an isolated pair of neutral Te and W atoms, lowest electronic state found, relative to the separate atoms by scalar-relativistic MP2 (remark: not checked against measurements; lacks spin-orbit coupling, which matters here) -> V(r = 1.8 Å) 6.210 eV, V(r = 2.4 Å) -2.879 eV
two-atom system of uncharged H and Y in free space, lowest electronic state found, relative to the separate atoms by scalar-relativistic PBE0 (remark: not checked against measurements) -> V(r = 0.05 Å) 7492.6 eV, V(r = 0.07 Å) 4695.0 eV, V(r = 0.1 Å) 2756.4 eV, V(r = 0.125 Å) 1919.7 eV, V(r = 0.15 Å) 1395.8 eV, V(r = 0.2 Å) 808.1 eV
an isolated pair of neutral As and I atoms, lowest electronic state found, relative to the separate atoms by scalar-relativistic MP2 (remark: not checked against measurements) -> V(r = 1.4 Å) 39.85 eV, V(r = 1.5 Å) 26.12 eV, V(r = 1.6 Å) 16.59 eV, V(r = 1.8 Å) 5.532 eV, V(r = 2 Å) 0.525 eV, V(r = 2.2 Å) -1.520 eV
two-atom system of uncharged Y and La in free space, lowest electronic state found, relative to the separate atoms by scalar-relativistic r2SCAN (remark: not checked against measurements) -> V(r = 0.35 Å) 8411.7 eV, V(r = 0.4 Å) 5765.4 eV, V(r = 0.45 Å) 4133.1 eV, V(r = 0.5 Å) 3063.1 eV, V(r = 0.6 Å) 1757.2 eV, V(r = 0.7 Å) 1023.2 eV
an isolated pair of neutral K and Ba atoms, lowest electronic state found, relative to the separate atoms by scalar-relativistic CCSD(T) (remark: not checked against measurements) -> V(r = 0.9 Å) 280.5 eV, V(r = 1 Å) 196.1 eV, V(r = 1.1 Å) 136.6 eV, V(r = 1.2 Å) 96.02 eV, V(r = 1.3 Å) 69.24 eV, V(r = 1.4 Å) 50.40 eV
two-atom system of uncharged As and Br in free space, lowest electronic state found, relative to the separate atoms by scalar-relativistic PBE0 (remark: not checked against measurements) -> V(r = 0.6 Å) 1050.1 eV, V(r = 0.7 Å) 581.8 eV, V(r = 0.8 Å) 339.1 eV, V(r = 0.9 Å) 209.4 eV, V(r = 1 Å) 134.7 eV, V(r = 1.1 Å) 88.31 eV
an isolated pair of neutral Pd and Hf atoms, lowest electronic state found, relative to the separate atoms by scalar-relativistic ωB97M-V (remark: not checked against measurements) -> V(r = 0.8 Å) 638.5 eV, V(r = 0.9 Å) 375.6 eV, V(r = 1 Å) 225.4 eV
an isolated pair of neutral Tc and Au atoms, lowest electronic state found, relative to the separate atoms by scalar-relativistic ωB97M-V (remark: not checked against measurements) -> V(r = 0.9 Å) 425.3 eV, V(r = 1 Å) 259.4 eV, V(r = 1.1 Å) 161.2 eV, V(r = 1.2 Å) 101.6 eV, V(r = 1.3 Å) 64.78 eV, V(r = 1.4 Å) 41.69 eV
an isolated pair of neutral Sr atoms, lowest electronic state found, relative to the separate atoms by scalar-relativistic ωB97M-V (remark: not checked against measurements) -> V(r = 3.5 Å) 0.546 eV, V(r = 3.75 Å) 0.234 eV, V(r = 4 Å) 0.057 eV
two-atom system of uncharged In and Cs in free space, lowest electronic state found, relative to the separate atoms by scalar-relativistic LDA (remark: not checked against measurements) -> V(r = 0.8 Å) 750.9 eV, V(r = 0.9 Å) 476.6 eV, V(r = 1 Å) 303.2 eV, V(r = 1.1 Å) 196.5 eV, V(r = 1.2 Å) 130.6 eV, V(r = 1.3 Å) 88.84 eV
two-atom system of uncharged H and Mn in free space, lowest electronic state found, relative to the separate atoms by scalar-relativistic ωB97M-V (remark: not checked against measurements) -> V(r = 0.05 Å) 5047.4 eV, V(r = 0.07 Å) 3203.7 eV, V(r = 0.1 Å) 1902.5 eV, V(r = 0.125 Å) 1346.0 eV, V(r = 0.15 Å) 1002.4 eV, V(r = 0.2 Å) 608.5 eV
an isolated pair of neutral P and Ge atoms, lowest electronic state found, relative to the separate atoms by scalar-relativistic ωB97M-V (remark: not checked against measurements) -> V(r = 1.8 Å) -2.123 eV, V(r = 2 Å) -3.159 eV